First-principles data

formula & symmetry & system & theory & remark & formation energy E_f [eV] \\
\hline
Nb1 S3 Se1 W1 & P3m1, no. 156 & neutral sulfur monovacancy (site 1 of 6), 48-atom simulation cell, with respect to the elemental phases & PET-OMat-S (machine-learned potential) & doubtful: it includes the strain energy of another functional's geometry & 3.43 \\